polar orthorhombic (Pca21) ZrO2 with Y on 6.25% of the cation sites and H on 3.12% of the anion sites, stress-free, one quasi-random Zr30Y2O62H2 cell, lowest unconstrained path found for polarization reversal in 32 formula units by HSE06 on r2SCAN+rVV10 geometries (remark: not checked against measurements; its saddle is one of uniform reversal) → activation barrier for ferroelectric switching 36.8 meV per formula unit
polar orthorhombic (Pca21) HfO2 with La on 6.25% of the cation sites and compensating vacancies on 1.56% of the O sites, (111) film at 0% biaxial strain, one quasi-random Hf30La2O63 cell, uniform polarization reversal through the tetragonal structure by HSE06 on r2SCAN+rVV10 geometries (remark: not checked against measurements; the tetragonal structure is distorted) → activation barrier for ferroelectric switching 64.9 meV per formula unit
gallium-doped Hf₀.₅Zr₀.₅O₂ in the polar Pca2_1 phase, Ga on 12.5% of cation sites with compensating V_O on 3.12% of O sites, (001) film, ε_xx = ε_yy = +2%, single SQS cell (Hf₁₄Zr₁₄Ga₄O₆₂), lowest unconstrained switching pathway found, 32 f.u. switched by HSE06 on r2SCAN+rVV10 geometries (remark: not checked against measurements; the polar phase is strongly distorted) → activation barrier for ferroelectric switching 61.3 meV per formula unit
wz-GaN:Be,Hf with 12.5% Be and 12.5% Hf as percentages of all cation sites, unstressed, one Ga₃₆Be₆Hf₆N₄₈ SQS, uniform polarity inversion across the flat-layer hexagonal state by r2SCAN meta-GGA (remark: not checked against measurements) → activation barrier for ferroelectric switching 329.9 meV per formula unit, total energy change on polarization reversal with the dopant configuration frozen -1.0 meV per formula unit, spontaneous polarisation along c, taken as half the switched charge 126.7 μC/cm²
wurtzite ZnS with Cd on 16.7% of the cation sites, stress-free, one quasi-random Zn40Cd8S48 cell, uniform polarization reversal through the layered hexagonal structure by DFT-LDA (remark: not checked against measurements) → activation barrier for ferroelectric switching 332.4 meV per formula unit, total energy change on polarization reversal with the dopant configuration frozen 0.1 meV per formula unit, spontaneous polarisation along c, taken as half the switched charge 64.0 μC/cm²
polar orthorhombic (Pca21) ZrO2 with Si on 3.12% of the cation sites and Ti on 3.12% of the cation sites, stress-free, one quasi-random Zr30SiTiO64 cell, uniform polarization reversal with the polar and spacer layers swapping roles by r2SCAN meta-GGA (remark: not checked against measurements; the polar phase is strongly distorted) → activation barrier for ferroelectric switching 1.4 meV per formula unit, total energy change on polarization reversal with the dopant configuration frozen 0.1 meV per formula unit, spontaneous polarisation along c, taken as half the switched charge 32.3 μC/cm²
Pca2₁ ZrO₂ with Mg on 6.25% and Mo on 6.25% of the cation sites, zero stress, single Zr₂₈Mg₂Mo₂O₆₄ SQS, lowest-energy unconstrained switching path found, 32 f.u. reversed by DFT-LDA (remark: not checked against measurements; the saddle is unconfirmed) → activation barrier for ferroelectric switching 28.5 meV per formula unit
wurtzite-type ZnO with beryllium substituted on 8.33% of the cation sites, uniform switching path through layered-hexagonal, (0001) film, ε_biax = +1%, one quasirandom Zn₄₄Be₄O₄₈ cell by r2SCAN meta-GGA (remark: not checked against measurements) → activation barrier for ferroelectric switching 199.4 meV per formula unit, total energy change on polarization reversal with the dopant configuration frozen 0.0 meV per formula unit, spontaneous polarisation along c, taken as half the switched charge 83.2 μC/cm²
yttrium-doped HfO₂ in the polar Pca2_1 phase, Y on 6.25% of cation sites with compensating V_O on 1.56% of O sites, (001) film, ε_xx = ε_yy = -3%, single SQS cell (Hf₃₀Y₂O₆₃), lowest unconstrained switching pathway found, 32 f.u. switched by GGA-PBEsol (remark: not checked against measurements; the path passes a structure below both polar states) → activation barrier for ferroelectric switching 24.7 meV per formula unit
wurtzite GaN with Be on 25% of the cation sites and Ge on 25% of the cation sites, stress-free, one quasi-random Ga24Be12Ge12N48 cell, uniform polarization reversal through the layered hexagonal structure by DFT-LDA (remark: not checked against measurements) → activation barrier for ferroelectric switching 455.1 meV per formula unit, total energy change on polarization reversal with the dopant configuration frozen 8.4 meV per formula unit, spontaneous polarisation along c, taken as half the switched charge 145.5 μC/cm²
Pca2₁ ZrO₂ with Ca on 6.25% and W on 6.25% of the cation sites, no applied stress, one quasirandom Zr₂₈Ca₂W₂O₆₄ supercell, single-domain homogeneous reversal, Pbcm-mediated, O crossing from one side of the cation planes to the other by r2SCAN meta-GGA (remark: not checked against measurements) → activation barrier for ferroelectric switching 130.1 meV per formula unit, total energy change on polarization reversal with the dopant configuration frozen 0.7 meV per formula unit, spontaneous polarisation along c, taken as half the switched charge 69.2 μC/cm²
polar Pca2₁ phase of ZrO₂ with 6.25 cat.% Sn, (111) film, +2% biaxial strain, Zr₃₀Sn₂O₆₄ SQS cell, homogeneous polarization switching via Pbcm with O crossing the cation planes by r2SCAN+rVV10 (remark: not checked against measurements) → activation barrier for ferroelectric switching 156.9 meV per formula unit, total energy change on polarization reversal with the dopant configuration frozen 5.8 meV per formula unit, spontaneous polarisation along c, taken as half the switched charge 74.2 μC/cm², out-of-plane component of the spontaneous polarization (P_s) 42.3 μC/cm²
ZrO₂:(Al,H) in the polar Pca2₁ phase, 3.12% cation-site Al and 1.56% anion-site H, no applied stress, one quasirandom Zr₃₁AlO₆₃H supercell, single-domain homogeneous reversal, Pbcm-mediated, O crossing from one side of the cation planes to the other by r2SCAN meta-GGA (remark: not checked against measurements) → activation barrier for ferroelectric switching 143.2 meV per formula unit, total energy change on polarization reversal with the dopant configuration frozen 15.1 meV per formula unit, spontaneous polarisation along c, taken as half the switched charge 71.3 μC/cm²
polar orthorhombic (Pca21) Hf0.5Zr0.5O2 with Y on 3.12% of the cation sites and F on 1.56% of the anion sites, stress-free, one quasi-random Zr16Hf15YO63F cell, lowest unconstrained path found for polarization reversal in 32 formula units by HSE06 on r2SCAN+rVV10 geometries (remark: not checked against measurements) → activation barrier for ferroelectric switching 65.3 meV per formula unit
wz-GaN:Mg,Ta with 16.7% Mg and 8.33% Ta as percentages of all cation sites, unstressed, one Ga₃₆Mg₈Ta₄N₄₈ SQS, uniform polarity inversion across the flat-layer hexagonal state by HSE06 on r2SCAN+rVV10 geometries (remark: not checked against measurements) → activation barrier for ferroelectric switching 326.1 meV per formula unit
polar orthorhombic (Pca21) HfO2 with Se on 3.12% of the anion sites, stress-free, Hf32O62Se2 cell, uniform polarization reversal with oxygen crossing the cation planes, through Pbcm by r2SCAN+rVV10 (remark: not checked against measurements) → activation barrier for ferroelectric switching 105.6 meV per formula unit, total energy change on polarization reversal with the dopant configuration frozen 0.1 meV per formula unit, spontaneous polarisation along c, taken as half the switched charge 58.5 μC/cm²